First-principles data

With r2SCAN, we obtain for trigonal Ho$_2$CF$_2$ [P$\bar{3}$m1] a m$_h$ (∥ ab) of 1.6 m_0 and a c-axis hole effective mass of 16 m_0.
With r²SCAN+U, we obtain for GdNiB5O10 [P21/c] an effective hole mass parallel to b of 6.6 m_0, an out-of-plane hole effective mass (⊥ ab) of 10 m_0 and a hole effective mass along the a axis of 22 m_0.
With r2SCAN, we obtain for orthorhombic Ba$_5$TaN$_5$ [Pbcm] a c-axis hole effective mass of 2.1 m_0, a hole effective mass along the a axis of 4.2 m_0 and an effective hole mass parallel to b of 18 m_0.
With r²SCAN+U, we obtain for InCrSbO6 [P42nm] a m$_h$ (∥ ab) of 2.7 m_0 and a c-axis hole effective mass of 5.2 m_0.
With r²SCAN+rVV10, we obtain for Cs2Cd3Br8 [C2/m] an effective hole mass parallel to b of 4.0 m_0 and a m$_h$* (3° from c) of 6.6 m_0.
Calculations on monoclinic CuHgPaTe$_3$ [P2$_1$/m] with r²SCAN+rVV10 yield an effective hole mass parallel to b of 0.77 m_0, a hole mass 18° off the bc-plane normal of 7.0 m_0 and a m$_h$* (18° from c) of 8.0 m_0.
Calculations on tetragonal CsMnSb [P4/nmm] with r²SCAN+rVV10 yield a m$_h$ (∥ ab) of 0.56 m_0.
Calculations on rhombohedral RbClO$_3$ [R3m] with r2SCAN yield a m$_h$ (∥ ab) of 6.5 m_0 and a c-axis hole effective mass of 2.2 m_0.